Computed values

first transition state in the aqueous cleavage of the Si-N bond of Si(NH2)2-NH in the ring Si(NH2)2NH(SiH2NH) (a cluster model of silicon nitride) by OH⁻, 3 further explicit waters, etchant at 1 mol/L, associative path; at this point: Si-O forms and H transfer | B3LYP-D4/C-PCM | d(Si–N) for the bond to the leaving group: 1.755 Å | imag. freq. (abs. value): 95 cm^-1 | bond-forming Si–O distance: 2.297 Å | angle between the forming bond and the leaving-group bond: 85 deg
amorphous In-Ga-O with In:Ga = 1:1, O atom (neighbours Ga at 1.92 Å (which has 4 O), In at 2.12 Å (5 O), In at 2.15 Å (5 O); 2.53 Å from the defect) at an O vacancy (charge 0; the missing O was bonded to 3 Ga; nearest metals Ga at 1.5 Å, Ga at 1.7 Å, Ga at 2.5 Å, In at 3.0 Å and Ga at 3.3 Å) | DFT (r2SCAN) (remark: such values missed their lab check; a learned potential made the glass; the sign means little, as η is near 1) | electric quadrupole coupling constant C_Q of the O-17 nucleus: 3.92 MHz | asymmetry parameter η of the electric field gradient tensor: 0.91
c-BN, vacant B site, charge -1, spin 1, about Cs symmetry, nucleus: B with 4 N at 1.52 to 1.59 Å, 1.52 Å from the atom with the most spin, mean of 4 alike | PBEsol on HSE06 geometries (remark: not a gapped ground state in this method) | isotropic hyperfine parameter a for ¹¹B: -5.43 MHz | b(¹¹B) (A∥ = a + 2b): 1.16 MHz | nuclear quadrupole coupling constant of ¹¹B: 0.47 MHz | N↑ − N↓ in the atom's Voronoi cell: 0.001 electrons
isolated neutral In–Ta diatomic system, state: lowest found, energy reference: free atoms | scalar-relativistic LDA (remark: not checked against measurements) | energy relative to the separated atoms at R = 0.4 Å: 7942.1 eV | energy relative to the separated atoms at R = 0.45 Å: 5470.1 eV | energy relative to the separated atoms at R = 0.5 Å: 3871.3 eV | energy relative to the separated atoms at R = 0.6 Å: 2093.4 eV | energy relative to the separated atoms at R = 0.7 Å: 1195.8 eV | energy relative to the separated atoms at R = 0.8 Å: 699.4 eV
otherwise H-terminated Si(110), reaction H2S(g) → SH* + H* (dissociative adsorption) at two bonded surface atoms (bare Si and bare Si), 1.25 nm² slab cell | r2SCAN+rVV10 (remark: this method missed its lab check on barriers) | activation barrier relative to the adsorbed state: 0.15 eV | energy of the transition state above the separated reactants: -0.72 eV | reverse activation energy: 2.07 eV
an extra Pt atom in amorphous WN, relaxed from the largest voids, mean over sites | DFT (r2SCAN) (remark: not checked against measurements; a learned potential made the glass; the glass settled further at some sites) | solution energy relative to bulk Pt: 0.84 eV
cubic Laves phase LuAl2 | RPBE + Boltzmann transport (remark: the same calculation in r2SCAN missed its lab check) | phonon-limited electrical resistivity at 295 K: 23.0 micro-ohm cm | phonon-limited electrical resistivity at 373 K: 29.6 micro-ohm cm | phonon-limited electrical resistivity at 673 K: 51.9 micro-ohm cm
wurtzite AlN [P63mc], substitutional Cl on the N site, minimum-energy configuration at every charge state | DD-r2SCAN (remark: not checked against measurements) | lowest principal value of the force dipole tensor at defect charge q = +2, Fermi level at the top of the valence band (positive when it dilates the crystal): 10.5 eV | second-largest principal value of the elastic dipole tensor P_ij at q = +2 with the Fermi level at the valence band edge (positive sign for expansion): 10.5 eV | largest principal value of the elastic dipole tensor in charge state +2 with the Fermi level at the VBM (positive for lattice expansion): 25.1 eV
the gas-phase dissociative ionization e⁻ + SiHCl2Br → SiHCl2⁺ + Br + 2 e⁻ | r2SCAN-D4//ωB97X-D3(BJ) (remark: not checked against measurements) | thermodynamic energy threshold E_thr at 0 K: 11.82 eV
β-Si3N4(0001) with 6.0 NH2 and 6.0 NH per nm², etch step (*N)2SiF2 + MeOH(g) → (*N)SiF2(OCH3) + *NH (MeOH breaking the Si-N back bond; once the site has reacted with 1 HF; the site also has a dative bond to *NH2), 1.50 nm² cell | RPBE//r2SCAN+rVV10 (remark: r2SCAN+rVV10 missed its lab check on barriers; other bonds change too) | reverse activation energy: 2.96 eV
a-InGaZnO (In:Ga:Zn = 2:1:2), O atom (neighbours Zn at 1.95 Å (which has 4 O), In at 2.06 Å (5 O), In at 2.16 Å (5 O), In at 2.64 Å (6 O)), sample 4, generated by quenching, no defect introduced | r2SCAN ΔSCF (remark: not checked against measurements; a learned potential made the glass) | ΔBE(O 1s) relative to the O mean in the defect-free film: 0.13 eV
bare Mo(110), reaction CF3C2H4SH → C3H4F3S* + H* (by S-H scission), 1.12 nm² cell | rev-vdW-DF2//r2SCAN+rVV10 (remark: r2SCAN+rVV10 missed its lab check on barriers) | activation energy from the adsorbed state: 0.18 eV | saddle-point energy relative to the isolated reactants: -1.53 eV
cubic GaAs [F-43m], substitutional Fe on the Ga site at the (111) extrinsic stacking fault, charge q = 0, vs. the same site in the bulk crystal | r2SCAN (VASP) (remark: not checked against measurements) | relative energy of the site in a cubic-stacked layer 1.2 Å from the fault centre towards the anion-terminated face: -0.009 eV | site energy ΔE in a hexagonal (h) stacking environment, 2.0 Å from the centre of the planar defect towards the cation-terminated face: -0.023 eV | relative defect energy ΔE at a hexagonal (h) site 4.5 Å from the fault mid-plane towards the anion-polar face: -0.027 eV | E_site at d = 5.3 Å from the fault center (cation-face side, cubic layer): -0.007 eV | E_site at d = 8.6 Å from the fault center (cation-face side, cubic layer): 0.001 eV
short-circuited Al/PbZr0.5Ti0.5O3/Al heterostructure (tetragonal P4mm film, all layers (001)-oriented), 17 cation planes thick, ending in (Zr,Ti)O2, ordered alloy, fcc Al strained to fit the film, abrupt single-domain model | TASK on r2SCAN+rVV10 geometries (remark: the same calculation in HSE06 missed its lab check; carriers spilled into the film in r2SCAN+rVV10, so barriers and fields reflect a pinned band edge, not the interface) | electron barrier height for polarization directed away from the interface: -0.28 eV | φ_Bn at the interface where P points from the film into the electrode: 0.87 eV | Φ_p (P pointing away from the interface): 3.68 eV | p-type SBH (polarization into the interface): 2.53 eV
Si dangling bond back-bonded to three O atoms near the Si(001)/SiO2 interface, model 2, a-SiO2, 2.6 Å from interface 1, E_F at Si VBM, chemical potential from the H2 molecule | HISS (remark: one site in one model; its depth differs with its charge; not checked against measurements) | defect formation energy at charge +1, measured from the H-passivated configuration of the site: 2.00 eV
amorphous InGaZnO4, Ga atom (with a share of the trapped electrons; neighbours O at 1.89 and 1.95 Å; H at 1.62 Å; nearest metal In at 2.61 Å; 1.59 Å from the defect) at an O vacancy holding one H (charge -1; as H on metal; the missing O was bonded to 1 In, 1 Ga and 1 Zn; nearest metals In at 1.5 Å, Ga at 1.6 Å, Ga at 2.6 Å, Ga at 3.5 Å and Ga at 3.6 Å) | HSE06 ΔSCF on r2SCAN geometries (remark: not checked against measurements; a learned potential made the glass; the structure isn't a minimum in HSE06; metals trap two of the electrons, and in HSE06 such forms are almost never as stable as charge +1; without the cell's charged background, about 0.2 eV higher per unit of positive charge) | ΔBE(Ga 2p) relative to the Ga mean in the defect-free film: -0.58 eV
Cl-covered Si0.5Ge0.5(100) surface (2×1, 1 Cl on each dimer atom), etch step (*Si)GeCl3 → *SiCl + GeCl2(g) (GeCl2 leaving; once the site has reacted with 2 HCl), 1.22 nm² cell, at the germanium atom that initially has bonds of 2.15, 2.16 and 2.16 Å to chlorine and 2.45 Å to silicon and loses the 2.16 and 2.45 Å bonds | r2SCAN+rVV10 (remark: includes the strain of a crowded layer; its k-points omit Γ, so the gap may be too wide; one random arrangement of the alloy) | E_HOMO − E_vac of the slab before reaction: -6.36 eV | vacuum-aligned LUMO level of the starting slab: -4.73 eV
amorphous Al2O3, one Ar atom | transition-state theory on r2SCAN+rVV10 (remark: not checked against measurements; a learned potential made the glass; uncertain by an order of magnitude or more; a real film may be far more permeable; in some cells the gas only turns or shifts at the saddle, or a lower path may be missing) | log10 P (P in mol m⁻¹ s⁻¹ Pa⁻¹, dilute gas, 25 °C, median of 5 cells): -97.4 | log10 P (P in mol m⁻¹ s⁻¹ Pa⁻¹, dilute gas, 200 °C, median of 5 cells): -66.7 | log10 P (P in mol m⁻¹ s⁻¹ Pa⁻¹, dilute gas, 400 °C, median of 5 cells): -51.2
gas-phase dissociative electron attachment e⁻ + SnMe3(CH2SiMe3) → SnMe2(CH2SiMe3)⁻ + CH3 | ωB97M-V//ωB97X-D3(BJ) (remark: not checked against measurements) | thermodynamic energy threshold E_thr at 0 K: 1.23 eV
reaction Al(CH3)2Br(a) → Al(CH3)2(a) + Br(a) on Al-terminated γ-TiAl(110) | rev-vdW-DF2 (remark: this method puts whole depositions too far uphill) | reaction energy relative to isolated adsorbed species, without coadsorbate interactions: 0.31 eV
polar orthorhombic ZrO2 with Ti substituting for 12.5% of the cations, film orientation (111), biaxial strain 0%, alloy model: one Zr28Ti4O64 SQS, domain state: single, tensor axes: 1 = long axis, 3 = P direction from the fluorite reference | r2SCAN+rVV10 | electronic (clamped-ion) part of the piezoelectric coefficient e33: 0.67 C m⁻² | piezoelectric tensor component e33, internal-displacement contribution: -3.56 C m⁻² | clamped-ion elastic constant C33: 430 GPa
clean Si0.25Ge0.75(001)-2×1, band of the Si-H stretch of SiH bonded to two Ge and Si (one mode per cell) at the reacting site after the step SiH2Cl2(g) → SiHCl2* + H* (at the two atoms of one dimer (bare Si and bare Si)), lateral cell size 2.5 nm² | DFT-PBEsol (remark: the product may have lower forms) | mean bond length ⟨r⟩ of the stretching bonds: 1.508 Å
diffusion of the Ru_i defect along the Σ = 5 (310)[001] symmetric tilt CSL boundary in RuAl of the CsCl structure type | DFT (r2SCAN) (remark: not checked against measurements) | segregation energy referenced to the identical defect in bulk RuAl (negative values favor segregation): -3.29 eV
alpha-quartz SiO2 [P3221], substitutional B on the Si site next to substitutional Ge on the Si site, charge +1, spin 1, about C1 symmetry, nucleus: Si with 4 O at 1.59 to 1.69 Å, 1.69 Å from the atom with the most spin | hybrid DFT (HSE06) (remark: HSE06, which gave the structure, may spread the hole too far; the isotropic part lacks core polarization) | Fermi-contact hyperfine coupling a for silicon-29: 10.8 MHz | anisotropic part b of the silicon-29 hyperfine interaction (where A∥ = a + 2b): -0.40 MHz